DFT results

When CrPd<sub>9</sub>Au<sub>2</sub> (#139) (ordered I4/mmm structure with 56% unlike-atom pairs) is calculated with r²SCAN (remark: doubtful), the largest single-site spin moment (m<sub>max</sub>) is 3.476 μ_B and the energy relative to the ordered P4/mmm structure is 5.490 meV atom⁻¹.

When TiRhCoIn (#119) is calculated with HISS, the N(E) within ~0.4 eV of E<sub>F</sub> is 0.262 states/eV per atom and the largest single-site spin moment (m<sub>max</sub>) is 1.784 μ_B.

When ZrPdCuTl (#216) is calculated with SevenNet-0 (machine-learned potential), the wavenumber of the lowest-lying optical phonon at the Brillouin zone centre (negative if imaginary) is 80.31 1/cm.

We ran OFR2 on Sr<sub>2</sub>Ni<sub>4</sub>Si<sub>3</sub> (#119) and found that its magnetic moment is 0.10 μ_B/atom.

When BeZnTe2 (Pm) (Pm order with 58% unlike pairs) is calculated with r²SCAN, the E<sub>form</sub> is -0.50 eV atom⁻¹.

When HfBi (#194) is calculated with r²SCAN, the calculated E<sub>g</sub> is 0.00 eV.

When Cs4Au2PBi (Amm2) is calculated with HSE06, the lattice parameter a is 7.216 angstrom, the lattice parameter b is 11.50 angstrom, the c-axis length is 7.842 angstrom, the ρ<sub>calc</sub> is 5.949 g cm⁻³ and the mean nearest-neighbor separation is 3.087 angstrom.

When chalcopyrite copper gallium disulfide ([100] axis strained uniaxially by +1.5%) is calculated with PBEsol, the harmonic mean of the directional hole effective masses is 0.341 mₑ, the E(ε) − E(0) is 0.795 meV atom⁻¹ and the uniaxial stress (+ tensile, − compressive) is 0.986 GPa. Experiment gives unstrained CuGaS2 (chalcopyrite, I-42d) a hole mass of 0.69 m_e.

When Ti4AuIn3 (P4/mmm) is calculated with SevenNet-l3i5 (machine-learned potential), the elastic stiffness coefficient c<sub>44</sub> is 42.85 GPa, the Poisson's ratio (Voigt–Reuss–Hill average) is 0.376, the longitudinal wave velocity of the polycrystalline aggregate is 4.218 km s⁻¹, the v<sub>t</sub> (polycrystal) is 1.879 km s⁻¹ and the elastic-constant Debye temperature T<sub>D</sub> is 237.2 K.

We ran SevenNet-0+D3(BJ) (machine-learned potential) on ordered Sn<sub>0.5</sub>Ge<sub>0.5</sub>S<sub>0.5</sub>Se<sub>1.5</sub> (#156) (+0.8% isotropic strain within the (0001) plane) and found that its average volume per atom is 23.9 Å^3/atom.

When Co<sub>2</sub>Cu<sub>7</sub>Sn<sub>3</sub> (#44) is calculated with PBEsol, the average volume per atom is 13.3 Å^3/atom.

We ran r²SCAN on TiInF<sub>6</sub> (#166) and found that its wavenumber of the lowest-lying optical phonon at the Brillouin zone centre (negative if imaginary) is -121.1 1/cm.

We ran r²SCAN on ordered AgBS<sub>0.5</sub>Se<sub>1.5</sub> (#5) (ordered C2 structure with 33% unlike-atom pairs) and found that its average volume per atom is 18.3 Å^3/atom.

When MnRhTe (#216) is calculated with SevenNet-l3i5 (machine-learned potential), the isotropic shear modulus μ (Hill approximation) is 13.44 GPa, the Hill Young's modulus E<sub>H</sub> is 38.84 GPa, the elastic stiffness coefficient c<sub>11</sub> is 119.7 GPa, the elastic stiffness coefficient c<sub>12</sub> is 117.0 GPa, the elastic stiffness coefficient c<sub>44</sub> is 38.64 GPa and the Poisson's ratio (Voigt–Reuss–Hill average) is 0.445.

When In2GaAl2N5 (I-4m2) is calculated with PBEsol, the elastic stiffness coefficient c<sub>13</sub> is 139.1 GPa, the elastic stiffness coefficient c<sub>33</sub> is 228.6 GPa, the elastic stiffness coefficient c<sub>44</sub> is 109.5 GPa, the Poisson's ratio (Voigt–Reuss–Hill average) is 0.294, the Vickers hardness H<sub>V</sub> from an empirical formula is 12.23 GPa and the longitudinal wave velocity of the polycrystalline aggregate is 7.024 km s⁻¹.

When Rh<sub>5</sub>TlAl<sub>4</sub> (#123) is calculated with r²SCAN, the average volume per atom is 14.1 Å^3/atom.